First-principles data

NiV (P4/mmm) | HSE06 | electronic density of states near the Fermi level (within about 0.2 eV) 0.605 states/eV per atom | Fermi velocity averaged over the Fermi surface 5.053 10⁵ m/s | Hill shear modulus 95.79 GPa | Young's modulus E in the Hill approximation 252.1 GPa | elastic constant C11 451.6 GPa | elastic constant C12 75.53 GPa
ZrBaN2 (R-3m) | r2SCAN | electronic density of states near the Fermi level (within about 0.2 eV) 0.077 states/eV per atom